With HSE, we obtain for PbGe2Si5 (Pmm2) a volume of 22.8 Å³/atom. Calculations on TiTa2Sb (P42/mmc) with r²SCAN yield a calculated density of 12.20 g/cc, an average nearest-neighbor distance of 2.695 Å, a lattice constant a of 5.282 Å, a c-axis lattice parameter of 5.186 Å and an average distance from the Ta site to its 14 nearest neighbors of 3.049 Å.